Simulation summary

hybrid DFT (HSE06) run on CuZn4AlS6 (copper zinc aluminum sulfide) [C222, orthorhombic] finished: computed band gap = 2.93 eV
hybrid DFT (HSE06) run on Ca4MgS5 (calcium magnesium sulfide) [R-3m, rhombohedral] finished: computed band gap = 3.44 eV